First-principles data

r2SCAN gives rhombohedral lanthanum gallate in R-3c, no. 167 (at 10 GPa) (remark: without LO-TO splitting) an ω_max(Γ) of 782 1/cm.
HSE06 predicts that Ag2CuZn in C2/m, no. 12 (remark: without LO-TO splitting) has an ω_max(Γ) of 188 1/cm.